Compound  Symmetry  Case  Method  Remark  Result
Be2PAt  I-42d  -  r²SCAN  -  volume per atom 20.9 Å³ per atom
Ba2ScAgO4  P4/mmm, tetragonal  -  HSE  -  formation energy per atom -2.60 eV atom⁻¹
L21 ScCu2In  -  -  HSE  without LO-TO splitting  highest-frequency Γ mode without LO–TO splitting 233 cm^-1
AuCu2Zn  I-4m2  -  WC  -  volume per atom 13.3 Å³ per atom
La2W4SiGe3C2  I4mm, tetragonal  uniaxial strain ε = +0.8% along [110]  r²SCAN  -  volume per atom 16.9 Å³ per atom
MgHgZnSe3  P3m1  -  PET-MAD-S 1.6 (machine-learned potential)  -  softest optical mode frequency at q = 0 (negative if unstable) 31.73 cm^-1
CuRh2Pt  I4/mmm  on the lattice of IrRh2Pt  AM05  -  calculated energy gap 0.00 eV
GdSiO  C2/m, monoclinic  -  GGA-PBEsol  -  d_min(Si–first shell) 2.397 Å; longest Si–X distance (X = first-shell neighbor) 2.398 Å
Co3Ag2Sn  C2/m, monoclinic  -  BEEF-vdW  -  formation energy per atom 0.28 eV atom⁻¹
BeHgGeS4  I-4, tetragonal  -  GGA-PBEsol  -  static dielectric constant 12.1
NbTaRuC  P-6m2, hexagonal  -  GGA-PBEsol  -  formation energy per atom -0.41 eV atom⁻¹
Mo3S3Se2Te  Cm, monoclinic  ε_biax = +1.5% in the (001) plane, all other strains zero  rVV10  -  softest optical mode frequency at q = 0 (negative if unstable) 86.74 cm^-1
BaSrCd4In2Ga2  Amm2  -  r²SCAN+rVV10+SOC  -  density of states within about 0.2 eV of the Fermi energy 0.377 states/eV per atom
VCu2  Immm, orthorhombic  -  GGA-PBEsol  -  volume per atom 11.8 Å³ per atom
In4AlPAs4  Imm2, orthorhombic  3 GPa  DD-PBE0  -  calculated energy gap 0.93 eV
HfTi4NbN6  P4/mmm, tetragonal  -  r²SCAN+SOC  doubtful: it includes the strain energy of another functional's geometry  formation energy per atom -1.78 eV atom⁻¹